Simulation summary

formula; space group; system; theory; remark; result; experiment
BaZnTiSe4; -; (100) surface slab, thickness t ≈ 12 Å (ordered-cell indices), Te substitution at the outermost Se sites; HSE; -; electron affinity χ 3.9 eV; -
ordered CdS0.75Se0.25; Pmn2_1, No. 31; substitutional Ga impurity at the Cd site (site 1 of 3), 1 out of 16; HSE; doubtful: it includes the strain energy of another functional's geometry; energy of substitution 1.2 eV; -
Zr4NiGa; I422, No. 97; (100) surface plane, 13.3-Å-thick slab; HSE; doubtful: it includes the strain energy of another functional's geometry; γ_surf 1.9 J/m^2; -
Fe4Pt5; I4/mmm, No. 139; (110) surface plane, 22.7-Å-thick slab; MEAM (force field); -; γ_surf 2.5 J/m^2; -
ordered Ge0.5Si2.5C; P3m1, No. 156; -; DFT-LDA; -; density of states within about 0.4 eV of the Fermi energy 0.203 states/eV per atom; -
Pb3SnSSe3; Cm, No. 8; (010) surface plane, 6.4-Å-thick slab; HSE; -; computed band gap 1.0 eV; -
ordered Hf0.5Zr0.5As0.5P0.5; P-6m2, No. 187; (11-20) surface plane, 3.7-Å-thick slab; r²SCAN; -; density of states within about 0.2 eV of the Fermi energy 0.438 states/eV per atom; -
Cd5Hg3S4Se4; R3m; neutral Se interstitial, 48-atom cell; GGA-PBEsol; -; largest displacement of a host atom 1.028 Å; -
Y4Zn3Sn; R-3m; (10-10) surface, 7.3 Å film; WC; -; density of states within about 0.2 eV of the Fermi energy 0.934 states/eV per atom; -
Pt8Ag; P-31m, No. 162; -; EAM (force field); without LO-TO splitting; highest Γ-point phonon frequency 178 cm⁻¹; -
Rb2PdF2Cl2; Pmm2; neutral F vacancy, 28-atom cell; optPBE-vdW; -; "total spin magnetic moment of the cell 0.999 μ_B; largest local magnetic moment (spin contribution) 0.582 μ_B"; -
AgCu; P4/mmm, No. 123; (110) surface plane, 6.1-Å-thick slab; SevenNet-l3i5 (machine-learned potential); -; γ_surf 1.0 J/m^2; -
α-PbCl2-type manganese(II) fluoride; -; (001) surface plane, 10.3-Å-thick slab; HSEsol; "not the ground state; doubtful: the cells may differ in a second way, such as a distortion that only some of them made, so their differences needn't come from the stated change"; computed band gap 4.2 eV; bulk MnF2 (phase not stated): band gap = 9.9 eV (polymorph uncertain)
CrCo3; Pm-3m; -; LDA (VWN); -; "density of states within about 0.4 eV of the Fermi energy 1.544 states/eV per atom; largest local magnetic moment (spin contribution) 0.000 μ_B"; -
TiNbGe2Si2; C2, No. 5; (100) surface plane, 8.5-Å-thick slab; r2SCAN+rVV10; -; E_vac − EF 4.3 eV; -
ZrNbGe2Sb2; P4mm, No. 99; neutral missing Zr atom, 24-atom supercell, referenced to the pure elements; r²SCAN; -; formation energy E_f 4.0 eV; -